crystal	symmetry	system	method	remark	result
tetragonal Sc6CoIr3Sn2	#107	-	r2SCAN	-	DOS near EF (about ±0.4 eV) 0.413 states/eV per atom; spin polarization near EF 3.11 %; G_VRH 49.18 GPa; VRH Young's modulus 127.8 GPa; highest phonon frequency at q = 0 for the cell used in the calculation 314.9 cm-1; largest local magnetic moment (spin contribution) 1.381 Bohr magnetons
Ga7P2N2Sb3	R3m	-	LDA	-	DOS near EF (about ±0.4 eV) 0.130 states/eV per atom
monoclinic MnIr3	#10	-	r2SCAN	-	DOS near EF (about ±0.4 eV) 0.879 states/eV per atom; highest phonon frequency at q = 0 for the cell used in the calculation 244.9 cm-1; largest local magnetic moment (spin contribution) 3.740 Bohr magnetons
tetragonal Nb5Mn	#123	-	PBEsol	-	DOS near EF (about ±0.4 eV) 0.991 states/eV per atom
Nb3AlCN	P-3m1	-	HSE06	-	DOS near EF (about ±0.4 eV) 0.340 states/eV per atom
orthorhombic Ca2CdCuGa6	#21	-	PBEsol+D3(BJ)	-	DOS near EF (about ±0.4 eV) 0.263 states/eV per atom; CaCdGa3–CaCuGa3 mixing energy (I-4m2 endmembers as reference) -8.349 meV per atom
monoclinic La6P2Se3S	#5	-	LDA	-	DOS near EF (about ±0.4 eV) 0.492 states/eV per atom
monoclinic Al3Se2S2	#12	-	LDA	-	DOS near EF (about ±0.4 eV) 0.200 states/eV per atom
orthorhombic KRb3F8	#71	-	r2SCAN	doubtful: the average over energy may be far from the value at the Fermi level itself, and can even change the other way	DOS near EF (about ±0.4 eV) 0.874 states/eV per atom
tetragonal Pt2CuAl	#123	-	LDA	-	DOS near EF (about ±0.4 eV) 0.209 states/eV per atom
cubic dititanium carbide	-	-	LDA	-	DOS near EF (about ±0.4 eV) 0.545 states/eV per atom
tetragonal Ca4Cu4SbAs3	#107	-	PBEsol	-	DOS near EF (about ±0.4 eV) 0.137 states/eV per atom
rhombohedral Ga7NSb6	#160	-	PBEsol	-	DOS near EF (about ±0.4 eV) 0.142 states/eV per atom
orthorhombic Rb2NbF4	#69	-	PBEsol	doubtful: it relaxed to a cell whose proportions differ from the given one's by over 8%	DOS near EF (about ±0.4 eV) 0.731 states/eV per atom; highest phonon frequency at q = 0 for the cell used in the calculation 496.1 cm-1
In2Al5N4As3	Cm	on the lattice of In2Ga5N4As3	AM05	-	DOS near EF (about ±0.4 eV) 0.094 states/eV per atom
orthorhombic CaNbO3	#74	-	PBEsol	-	DOS near EF (about ±0.4 eV) 0.333 states/eV per atom; G_VRH 74.25 GPa; VRH Young's modulus 196.0 GPa; highest phonon frequency at q = 0 for the cell used in the calculation 715.5 cm-1; Hill-averaged Poisson ratio 0.320; vL (polycrystal) 7.536 km s⁻¹